Computed values

a photodiode's simulation (drift-diffusion, with HSE06's gap and AMSET on r2SCAN's bands) run on tetragonal BiOI [P4/nmm], wavelength: 430, thickness: 400, diameter: 20, bias: 0.8, gap: HSE06, bands: semilocal finished: bandwidth (BW) as a photodiode = 5.06 GHz, QE at 430 nm = 95 %, η × f_3dB = 4.79 GHz, saturation photocurrent density = 6234.6 A/cm²
Boltzmann transport at a constant relaxation time (r2SCAN's bands fitted to HSE06's, with spin-orbit coupling) run on RbCu3O2 [P-3m1], temperature: 600, bands: hse06, doping: 21 finished: S (p-type, 10²¹ cm⁻³, 600 K, constant τ) = 130 μV/K, hole conductivity effective mass at p = 10²¹ cm⁻³ and 600 K = 1.32 m₀, N_v*K* at 600 K for a hole density of 10²¹ cm⁻³ = 2.6, p-type PF_max (600 K, τ = 10 fs) = 36.5 μW/(cm K²), p-type PF_max (best axis, 600 K, τ = 10 fs) = 55.0 μW/(cm K²), thermoelectric power factor (PF) anisotropy ratio, best/worst axis, with hole doping optimised for the best axis (T = 600 K) = 237.7
r²SCAN run on Th6IrS4 [Cmcm] finished: net magnetization = 0.00 Bohr magnetons per atom
r2SCAN+U with independent particles and HSE06's gap, at long wavelengths run on CaFeScO4 [P21/m], gap: HSE06, wavelength: 193, thickness: 500 finished: index of refraction n(λ → ∞) at the independent-particle level = 2.09, long-wavelength birefringence in the independent-particle approximation = 0.075
r2SCAN+rVV10 run on ordered BeTe0.8S0.2 [I-4m2] finished: bulk elastic modulus = 66 GPa
r²SCAN run on Al4B6O15 [R3], (02-21) surface finished: surface energy = 1.20 J m-2
HSE run on ordered GeSe0.75S0.25 [R3m] finished: computed minimum vertical gap between the valence and conduction bands = 0.45 eV
r2SCAN+rVV10 run on KBeAlAs2 (001) surface [I-4m2] (remark: may be polar) finished: surface energy = 0.98 J m-2
r²SCAN run on MgV2B6 (10-11) surface [R-3m] finished: work function Φ = 4.15 eV
r²SCAN run on Ta2W3Si10 [I4/mmm] finished: net magnetization = 0.00 Bohr magnetons per atom
r²SCAN run on CeMgSbN [P4/nmm] finished: formation energy = -1.13 eV per atom
GGA-PBEsol run on Ta3Os [P4/mmm] finished: crystallographic density D_x = 18.32 g/cm³, decomposition energy ΔE_d (compound minus competing phases) = 61 meV per atom, density of states at the Fermi level = 0.36 per eV per atom